compound & space group & case & functional & remark & result \\
\hline
free-standing ZrO2 slab (parent phase: polar orthorhombic Pca21, orientation: (010), cation layers: 2) & - & polar axis c, in-plane lattice relaxed, with areas as cut, bare & one-shot HSE06 on r2SCAN+rVV10 orbitals and geometries & not checked against measurements; the film left that phase as it relaxed, and what it became depends on the search & slab energy in excess of the bulk crystal divided by the total area of both surfaces 0.604 J m⁻²; energy measured from that of the bulk P21/c monoclinic structure 568.1 meV per cation \\
Ir(CH2CHCH2)* + O* → Ir(CH2CHCH)* + OH* step on the (111) surface of Ir & - & - & rev-vdW-DF2 & this method missed its lab check & reaction barrier referenced to the separately adsorbed reactants 1.39 eV \\
isolated sulfur atom on freestanding graphene with a one-ring, six-atom nanopore whose 6 rim carbons are replaced by oxygen & - & - & transition-state theory on RPBE-D3(0) on r2SCAN+rVV10 geometries & not checked against measurements; assumes that the spin changes freely; rough, by a factor of ten or more; no tunnelling & log10 k (k in s⁻¹) for crossing the sheet's penetration barrier at 25 °C, starting from the landing site -19.5; log10 k (k in s⁻¹) for crossing the sheet's penetration barrier at 400 °C, starting from the landing site -1.2 \\
In-Ga-O in the amorphous phase (In:Ga at. ratio 3:1) & - & O atom (neighbours In at 2.12 Å (which has 5 O), In at 2.15 Å (5 O), In at 2.20 Å (5 O), In at 2.27 Å (6 O)), defect-free, quenched sample 4 & LAK ΔSCF on r2SCAN geometries & not checked against measurements; a learned potential made the glass & O 1s binding energy relative to the average for oxygen in the defect-free film 0.28 eV \\
aqueous cleavage of the Si-Ge bond of Si(OSiH3)(GeH3)2-GeH3 (a cluster model of SiGe under its native oxide) by F⁻ & - & 3 further explicit waters, etchant at 1 mol/L, associative path & LC-ωPBE-D3(BJ)/SMD//B3LYP-D4 & this method missed its lab check; ωB97M-V's barriers for Ge and SiGe are far above those from measured etch rates & Gibbs energy of activation at 25 °C taken as the largest increase from the reactants or any preceding minimum 81.0 kJ mol⁻¹; log10(k_Eyring/s⁻¹) per bond at 25 °C with 1 mol/L etchant -1.4 \\
4H-SiC & P63mc & boron–nitrogen complex (BC–NC), 4H polytype, charge +1, spin 1/2, on the hexagonal site of C and the quasi-cubic site of C, about C1 symmetry, nucleus: Si with 2 C at 1.87 Å, 1 N at 1.91 Å and 1 B at 1.92 Å, 1.92 Å from the atom with the most spin & PBEsol on HSE06 geometries & the isotropic part lacks core polarization & Fermi-contact hyperfine coupling a for silicon-29 13.0 MHz; anisotropic ²⁹Si hyperfine constant b (A∥ = a + 2b) -0.59 MHz \\
two-atom system of uncharged N and Ge in free space & - & lowest electronic state found, relative to the separate atoms & scalar-relativistic MP2 & not checked against measurements & E_int at R = 0.125 Å 10634.6 eV; E_int at R = 0.15 Å 7655.1 eV; E_int at R = 0.2 Å 4348.4 eV; E_int at R = 0.25 Å 2732.5 eV; E_int at R = 0.3 Å 1853.8 eV; E_int at R = 0.35 Å 1284.7 eV \\
gaseous RhHF2 & - & name: difluorohydridorhodium & binary-encounter-Bethe (BEB) theory on Hartree-Fock orbitals with an ωB97M-V threshold & not checked against measurements; Hartree-Fock's electronic state may differ from DFT's & total electron-impact ionization cross section at 12 eV 0.0294 Å²; total electron-impact ionization cross section at 15 eV 0.180 Å²; total electron-impact ionization cross section at 20 eV 1.13 Å²; total electron-impact ionization cross section at 30 eV 3.22 Å²; total electron-impact ionization cross section at 50 eV 5.31 Å²; total electron-impact ionization cross section at 70 eV 6.14 Å² \\
uncovered (0001) face of ruthenium & - & C atom (bonded to H and 2 C, and to 2 Ru of the surface; one of 2 alike) of intact adsorbed Pt(MeCp)Me3, coverage 0.99 per nm² & r2SCAN ΔSCF on r2SCAN+rVV10 geometries & its lab check passed, but had no case like this; partly dissociated, with a bond stretched by over 18%; at best metastable, as a reacted form is lower & C 1s core-level binding energy relative to EF (calibrated against one experimental peak) 284.51 eV \\
Cp/HfN(100) (Hf/N-terminated) & - & 1.54 nm² cell & RPBE//rev-vdW-DF2 & not checked against measurements; the program warned about an electronic state & average formation energy per adsorbate at a coverage of 3.2 nm⁻², relative to gas-phase CH4 and H2 5.97 eV; average formation energy per adsorbate at a coverage of 3.9 nm⁻², relative to gas-phase CH4 and H2 6.31 eV; average formation energy per adsorbate at a coverage of 4.5 nm⁻², relative to gas-phase CH4 and H2 6.56 eV \\
clean (110) facet of W & - & reaction Mo(C6H6)2 → C12H11Mo* + H* (by C-H scission) at a full inhibitor layer of (dimethylamino)trimethylsilane (bound by SiMe3(NMe2) → SiC5H14N* + ½ H2; 2.0 per nm²), 1.48 nm² cell, gas at 10 Pa & transition-state theory on optB88-vdW//r2SCAN+rVV10 & not checked against measurements; no path to this product was searched; the inhibitors move aside, over an unknown barrier; with estimated vibrations & log10(k_rev/s⁻¹) at 250 °C -12.9 \\
the gas-phase reaction GeH3(OMe) → GeH2(OMe) + H & - & - & a collision-limit estimate on r2SCAN-D4//PBE0-D3(BJ) & not checked against measurements & upper-bound log10 k(p→∞) at 200 °C, with k in s⁻¹ -19.7; upper-bound log10 k(p→∞) at 300 °C, with k in s⁻¹ -13.3; upper-bound log10 k(p→∞) at 400 °C, with k in s⁻¹ -8.7 \\
methyl-terminated OSG (SiCOH) with Me/Si ≈ 0.67 (Si27C18O45H54 cell) & - & reaction Si-CH3 + H2O → Si-OH + CH4 of one molecule with one Si-CH3 bond, at one 1.84 Å bond picked for a low product, with the attacked Si bonded to 3 O and 1 C, and the leaving C to 3 H and 1 Si at angles of 107°, 112° and 113° to the bond & PBE0-D3(BJ) on r2SCAN+rVV10 geometries & barely checked against measurements; the glass is a bond-switching model; probably about 0.2 eV too low, to judge by coupled cluster on molecules & E(TS) − E(free molecule) − E(empty glass) 2.04 eV; activation energy Ea from the lowest-energy pre-reaction state at the bond 2.20 eV \\
reaction Rh(hfac)(CO)2* + O* → Rh(CF3C(O)CC(CF3)O)(CO)2* + OH* on Rh(211) & - & hfac: hexafluoroacetylacetonate & rev-vdW-DF2 & - & stretched C-H bond length in the TS geometry (bond breaking) 1.52 Å; transition-state H–O distance for the bond being formed 1.12 Å; abs(ν_imag) at the TS, rigid slab 890 1/cm; total net Bader charge of the adsorbed species in the TS geometry -1.71 e; ΔE_ZPE‡ for the forward reaction -0.15 eV \\
exchange reaction Nb(CH3)3Cl2(g) + Si2H6(g) → NbH(CH3)3Cl(g) + SiH3SiH2Cl(g) & - & - & PW6B95-D3(BJ)//ωB97X-D3(BJ) & not checked against measurements & singlet TS enthalpy relative to isolated reactants (T = 298 K) 89.0 kJ mol⁻¹ \\
gas-phase dissociative electron attachment e⁻ + AuCl(CNMe) → Au(CNMe)⁻ (as loosely held pieces) + Cl & - & CNMe: methyl isocyanide & ωB97M-V//ωB97X-D3(BJ) & not checked against measurements; unsure, as CCSD(T) disagrees & 0 K thermochemical threshold energy 3.22 eV \\
TiN(111) with NH adsorbed at full coverage in the would-be N positions of the next layer & - & reaction N-H* + Ru(EtCp)2 → N-Ru(EtCp)* + EtCpH (Ru(EtCp)2 = bis(ethylcyclopentadienyl)ruthenium), 0.93 nm² cell, gas at 10 Pa & transition-state theory on optB88-vdW//r2SCAN+rVV10 & r2SCAN+rVV10 missed its lab check on sticking probabilities; a structure isn't fully relaxed; crowded by its periodic images; the path was followed in a higher electronic state & kB T² d ln k/dT for the reaction from the adsorbed state at 250 °C 2.92 eV; log k (base 10, k in s⁻¹) for the surface reaction from the adsorbed state at 250 °C -14.3; log10(k_rev/s⁻¹) at 250 °C 2.5; decadic logarithm of the reaction probability per incident molecule at 250 °C -21.4 \\
B2 ScPd & - & - & r2SCAN+SOC & not checked against measurements & (ħω_p)² 45.3 eV² \\
Lu-doped wurtzite Al0.67Sc0.33N with Lu on 12.5% of cation sites & - & stress-free, one quasi-random Al26Sc16Lu6N48 cell, single domain & DFT-HSE06 & not checked against measurements & stiffness tensor element c11 279 GPa; stiffness tensor element c12 150 GPa; stiffness tensor element c13 133 GPa; stiffness tensor element c33 172 GPa; stiffness tensor element c44 105 GPa \\
antipolar Pbca HfO2 co-doped with 6.25% Nb on the cation sublattice and 3.12% N on the anion sublattice & - & stress-free, one quasi-random Hf30Nb2O62N2 cell & DFT (LDA) & not checked against measurements & shortest axis of the pseudocubic unit cell 4.942 Å; intermediate pseudocubic lattice constant 4.997 Å; largest pseudocubic lattice parameter 5.174 Å \\
amorphous SiO2 with 4.1 OH/nm² & - & reaction OH* + aniline → NHPh* + H2O, 1.45 nm² cell & optB88-vdW//r2SCAN+rVV10 & r2SCAN+rVV10 missed its lab check on barriers; one patch of a glass that a learned potential made; the slab has a lower form & activation barrier relative to the adsorbed state 1.93 eV; ΔETS (vs. separated reactants) 0.62 eV \\
MeOH adsorbed on hydroxylated monoclinic HfO2(-111), with 2.3 terminal OH and 2.3 bridging OH per nm² & - & coverage 0.76 per nm², intact & RPA@PBEsol//r2SCAN+rVV10 & not checked against measurements & E_ads (negative for stable adsorption) -1.31 eV \\
bond scission in Ti(CH3)Cl* giving TiCl* and CH3* on C49-TiSi2(021) terminated by Si atoms (lattice constants a < c < b) & - & - & rev-vdW-DF2 & this method missed its lab check; the barrier may be too low, as DFT didn't follow the whole path & forward barrier Ea,fwd, referenced to the adsorbed reactant 0.10 eV \\
the gas-phase dissociative ionization e⁻ + AsH(OMe) → As(OMe)⁺ + H + 2 e⁻ & - & - & ωB97M-V//ωB97X-D3(BJ) & not checked against measurements & 0 K thermochemical threshold energy 10.79 eV \\
β-Si3N4(0001) with 6.0 NH2 and 6.0 NH per nm² & - & etch step (*N)2(*NH)Si(OH) + HF(g) + H2O(g) → (*N)2SiF(OH)···*NH2 + H2O(g) (HF adding across the Si-N back bond (to *NH), with H2O as the proton's relay), 1.50 nm² cell & HSE06-D3(BJ)//r2SCAN+rVV10 with a CCSD(T) cluster correction & r2SCAN+rVV10 missed its lab check on barriers & Ea (from the adsorbed state) 1.48 eV; transition state energy ETS referenced to the free reactants 0.37 eV; energy barrier for the reverse reaction, starting from an intermediate 0.80 eV \\
phosphosilicate glass (PSG) with P:Si = 1:8 (Si32P4O74 model) & - & reaction P-O + HF → P-F + H-O of one molecule with one P-O bond, at one 1.59 Å bond picked for a low product, with the attacked P bonded to 4 O, and the leaving O to 2 P at an angle of 132° to the bond & transition-state theory on r2SCAN+rVV10 & not checked against measurements; the glass is a bond-switching model; other bonds change too; the highest of 2 saddles; the H passes by way of another atom; rough, as the saddle's unstable mode wasn't resolved; a higher saddle may lie on the way; no tunnelling or back reaction & log₁₀ A (pre-exponential factor A in s⁻¹, with zero-point correction, 25 °C) 11.6; log10(k/s⁻¹) at 400 °C, with the molecule already next to the bond -0.3; base-10 logarithm of the per-bond reaction rate in s⁻¹ under equilibrium with the gas phase (p = 1 bar, T = 400 °C) -1.8; log₁₀ A (pre-exponential factor A in s⁻¹, with zero-point correction, 400 °C) 11.6; log10(k/s⁻¹) at 900 °C, with the molecule already next to the bond 4.8; base-10 logarithm of the per-bond reaction rate in s⁻¹ under equilibrium with the gas phase (p = 1 bar, T = 900 °C) 1.2 \\
Cu in place of Si at the MoSi2(110) (tetragonal) / TiN(111) (Ti-terminated) coincidence interface & - & one solute atom per 0.71 nm², matched at 4:9 surface cells, rotated by 0.1°, TiN strained by 0.9% and 0.6% & DFT-r2SCAN & this method missed its lab check; an idealized interface, with no sites tried inside the TiN; the conductor would break within itself first & free-surface minus interface segregation energy per solute atom (Rice-Wang, negative = embrittling), with the solute on the TiN fracture surface 0.39 eV; shift in the work of separation per unit interface area due to segregation, for cleavage leaving the solute on TiN 0.09 J m⁻² \\
CH3CCHCCH* fragmentation step giving CH3CCHC* + CH* on a NiSi(111) slab with an Ni/Si mixed termination & - & - & harmonic transition-state theory on optB88-vdW//rev-vdW-DF2 & the same calculation in rev-vdW-DF2 missed its lab check on barriers & log10(kf/s⁻¹) at 200 °C -3.8; log10(kf/s⁻¹) at 300 °C -0.8; log10(kf/s⁻¹) at 400 °C 1.3; base-10 logarithm of the per-site reverse rate constant in s⁻¹ at 300 °C and unit coverages 1.1 \\
F5 Ta1 & C2/m & - & r2SCAN+rVV10//rev-vdW-DF2 & not checked against measurements; has imaginary modes & harmonic formation enthalpy at 298 K relative to solid Ta and gaseous F2 at 1 bar -3.467 eV per atom \\
LaAlO3 perovskite & - & (110) film at -2% biaxial strain, space group Imma, pseudocubic axes a ≤ b & r2SCAN+rVV10 & this method missed its lab check; r2SCAN+rVV10 missed a lab check of how strain shifts anatase's soft mode & soft-mode frequency ωs in the a direction 190 1/cm; soft-mode frequency ωs in the b direction 190 1/cm; frequency of the soft mode polarized along c 197 1/cm; a-axis soft-mode contribution normalized to the a-axis ionic dielectric constant 0.40; fraction of the b-axis ionic permittivity due to the soft mode 0.39; soft-mode fraction of the ionic dielectric constant along c 0.76 \\
gas-phase protolysis Si(CH3)3(N(CH3)2) + HI → SiI(CH3)3 + HN(CH3)2 & - & - & ωB97X-D3(BJ) & - & Si–N bond distance (reacting bond, first reactant) 1.74 Å; Si–N Mayer bond order in the first reactant (reacting bond) 1.07; first reactant's Hirshfeld charge on silicon 0.41 e; H–I interatomic distance for the bond undergoing reaction in the second reactant 1.61 Å; H-I Mayer BO (reacting bond, reactant 2) 0.99 \\
reaction Co(CO)3(NO)(g) + Si2H6(g) → CoSi2(s) + 3 CO(g) + 1/2 H2(g) + NH3(g) + H2O(g) & - & - & optB88-vdW//rev-vdW-DF2 & this method missed its lab check, putting depositions too far uphill & ΔE_elec of reaction -1.94 eV; Gibbs reaction energy at 200 °C, all gases at 1 bar each -3.79 eV; Gibbs reaction energy at 300 °C, all gases at 1 bar each -4.21 eV; Gibbs reaction energy at 400 °C, all gases at 1 bar each -4.62 eV \\